Simulation summary

According to rMS-RPBEl, the point defect In$_\text{Ga}$ in GaCa$_5$Ge$_2$ in I4/mcm, #140 (on 1 of 4 sublattice sites) (remark: doubtful: it includes the strain energy of another functional's geometry) has an energy of substitution of -0.32 eV.
At the PET-OMat-S (machine-learned potential) level, Ge substituting for Al (next to 6 Al, 4 Co, 3 Ir and 1 Ni) in IrCo2NiAl4 in R-3m (1 in 16) shows an energy of substitution of 1.32 eV.
According to HSE, the point defect Cl$_\text{N}$ (site 5 of 7) in NbZr$_3$Hf$_3$N$_7$ in Cm, #8 (on 1 of 21 sublattice sites) (remark: doubtful: the cells may differ in a second way, such as a distortion that only some of them made, so their differences needn't come from the stated change) has an energy of substitution of 5.02 eV.
According to PET-OMat-S (machine-learned potential), the point defect Pt$_\text{Fe}$ in GaNiFeNb in I$\bar{4}$m2, #119 (on 1 of 8 sublattice sites) has an energy of substitution of -0.80 eV.
According to DFT-LDA, Sb substituting for Se in Cu2PdGeSe4 in I-42m (1 in 16) (remark: doubtful: it includes the strain energy of another functional's geometry) has an energy of substitution of 0.50 eV.
At the r²SCAN level, Sb substituting for Cd in wurtzite CdSe in P63mc (1 in 18) (remark: doubtful) shows an energy of substitution of 2.85 eV.
According to GGA-PBEsol, the point defect Be$_\text{Si}$ in low quartz (silica) (on 1 of 9 sublattice sites) has an energy of substitution of 6.31 eV.
At the r²SCAN+SOC level, Si substituting for P (next to 1 La, 2 Sc and 3 Y) in LaY2ScP4 in P2/m (1 in 16) shows an energy of substitution of 2.80 eV.
At the PET-OMat-S (machine-learned potential) level, the point defect S$_\text{Br}$ (next to 2 Mg and 1 Ni) in NiMg$_2$Br$_6$ in C2/m, #12 (on 1 of 18 sublattice sites) (remark: doubtful: it includes the strain energy of another functional's geometry) shows an energy of substitution of 1.79 eV.
According to r²SCAN, the point defect Li$_\text{Zn}$ in ZnIr$_2$Hf in Fm$\bar{3}$m, #225 (on 1 of 8 sublattice sites) has an energy of substitution of 0.12 eV.
According to rVV10, the point defect In$_\text{Ge}$ in GeSb$_4$Se$_4$ in P$\bar{3}$m1, #164 (on 1 of 4 sublattice sites) has an energy of substitution of -0.40 eV.
According to MACE-MPA-0 (machine-learned potential), Mg substituting for Al in InGaAl2N4 in I-42m (1 in 8) has an energy of substitution of 2.05 eV.
At the HSE level, the point defect Zn$_\text{Cu}$ in GaInCuAgSe$_4$ in I$\bar{4}$, #82 (on 1 of 4 sublattice sites) shows an energy of substitution of 0.46 eV.
According to r²SCAN+D3(BJ), the point defect Pt$_\text{Ge}$ in rutile germanium dioxide in P4$_2$/mnm, #136 (on 1 of 8 sublattice sites) has an energy of substitution of 3.89 eV.
At the SCAN+rVV10 level, the point defect Ge$_\text{Bi}$ (site 2 of 4) in Bi$_9$La$_2$Sr in P4/mmm, #123 (on 1 of 18 sublattice sites) (remark: doubtful: it includes the strain energy of another functional's geometry) shows an energy of substitution of 0.50 eV.
According to r²SCAN, the point defect Rh$_\text{Mg}$ in magnesium peroxide (MgO$_2$) in Pa$\bar{3}$, #205 (on 1 of 8 sublattice sites) has an energy of substitution of 5.72 eV.
According to r²SCAN-L, the point defect Sb$_\text{Ge}$ (next to 1 Ge, 4 Hf and 4 Ta) in Ta$_3$Hf$_2$Ge$_4$ in P2$_1$/c, #14 (on 1 of 16 sublattice sites) (remark: doubtful: it includes the strain energy of another functional's geometry) has an energy of substitution of 1.41 eV.
According to vdW-DF2, Ru substituting for Ta (site 2 of 2) in Ta3N5 in Cmcm (1 in 18) (remark: doubtful: it includes the strain energy of another functional's geometry) has an energy of substitution of 5.84 eV.
According to r²SCAN+D3(BJ), the point defect Cd$_\text{Sb}$ in Cu$_3$SbS$_4$ in Pmn2$_1$, #31 (on 1 of 4 sublattice sites) (remark: doubtful: it includes the strain energy of another functional's geometry) has an energy of substitution of -0.41 eV.
According to MACE-MPA-0 (machine-learned potential), the point defect Cu$_\text{Co}$ in rubidium cobalt trichloride (RbCoCl$_3$) in P6$_3$/mmc, #194 (on 1 of 6 sublattice sites) has an energy of substitution of 0.33 eV.
At the GGA-PBEsol level, the point defect S$_\text{Se}$ in Ge$_3$SeTe$_2$ in P3m1, #156 (on 1 of 4 sublattice sites) shows an energy of substitution of 0.03 eV.
According to HSE, Fe substituting for Zr in AlB2-type ZrB2 in P6/mmm (1 in 8) has an energy of substitution of 3.93 eV.
At the MS-B86bl level, the point defect Sc$_\text{Mg}$ (4-fold site) in Nb$_6$Mg$_3$O$_{11}$ in P$\bar{3}$m1, #164 (on 1 of 6 sublattice sites) (remark: doubtful: it includes the strain energy of another functional's geometry) shows an energy of substitution of -0.76 eV.
According to HSE, the point defect Ir$_\text{Au}$ in A15 AuTa$_3$ (on 1 of 8 sublattice sites) (remark: doubtful: it includes the strain energy of another functional's geometry) has an energy of substitution of -2.21 eV.